Compound, Symmetry, System, Functional, Result, experiment
tetragonal Mg4Pt4Ag2Ge5, I-4, "wavelength: 633, thickness: 10", "PBEsol, from the optical spectrum", plasma energy of the free electrons 4.49 eV, -
LiPtAl2, Fm-3m, "wavelength: 800, thickness: 10", "PBEsol, from the optical spectrum", plasma energy of the free electrons 7.01 eV, -
CdBr2, P63mc, -, "at 0 K, r2SCAN+rVV10", largest clamped Pockels coefficient r 0.32 pm/V; largest clamped n³r 2.3 pm/V; clamped n³r over the permittivity along the field in the best direction 0.41 pm/V, -
hexagonal NiSb, -, -, DFT-r2SCAN, formation energy -0.3 eV/atom, "formation enthalpy -66.2 kJ/mol, or -0.343 eV/atom (NiAs type, 298 K)"